Calculated properties

WC predicts that Mg3Y3Au2Cu(10-10) (P-62m, #189) (film thickness 6.5 Å) has a density of states N(E) averaged over approximately EF ± 0.2 eV of 0.904 states/eV per atom.
DFT (PBEsol) gives Zr2NiIr3 (R-3m, #166) (remark: doubtful: the cell and its end members may not have kept one structure) an enthalpy of mixing ΔH_mix from the Fd-3m end members ZrNi2 and ZrIr2 of -64.94 meV atom⁻¹.
DFT (PBEsol) gives SrCo4Ge6 (I-42m) a minimum optical phonon frequency ω_min at the Γ point (imaginary modes negative) of 77.82 cm⁻¹.
DFT (LDA) gives a neutral copper-on-phosphorus antisite in MgCuPI (Pmm2, #25) (supercell of 32 atoms) a density of states N(E) averaged over approximately EF ± 0.4 eV of 0.369 states/eV per atom.
DFT (PBEsol) gives U2BiN2(101) (I4/mmm, #139) (film thickness 7.4 Å) a specific surface energy of 1.4 J m-2.
DFT (LDA) predicts that CaRuCuSi2(100) (I-4m2, #119) (film thickness 9.9 Å) (remark: doubtful: it includes the strain energy of another functional's geometry) has a specific surface energy of 1.7 J m-2.
DD-PBE0 predicts that Ba2SrLu2O5Te (I4/mmm, #139) has a theoretical energy gap of 3.6 eV.
DFT (r2SCAN) predicts that Bi6Cu2SiGeSe14 (P3) has an average volume per atom of 27 Å³ per atom.
DFT (r2SCAN) gives HfAgCuIn(110) (F-43m, #216) (film thickness 9.2 Å) (remark: doubtful) a density of states N(E) averaged over approximately EF ± 0.2 eV of 0.513 states/eV per atom.
DFT (r2SCAN) predicts that an aluminum substitutional on magnesium in ordered Mg0.5Zn0.5La2 (P4/mmm, #123) (site fraction 1/4) has a lattice parameter a of 3.911 Å, a lattice constant c of 12.28 Å, a mean dopant-site bond length (CN = 8) of 3.308 Å and a volume change per atom of -0.932 %.
rVV10 predicts that Ti2MnSe6 (C2/m, #12) has a density of states N(E) averaged over approximately EF ± 0.4 eV of 0.425 states/eV per atom, a spin polarization around the Fermi energy of -8.90 % and a max. atomic spin moment ms of 2.831 μB.
DFT (r2SCAN) gives Co4PdNi(11-20) (P-6m2, #187) (film thickness 3.8 Å) a theoretical energy gap of 0.0 eV.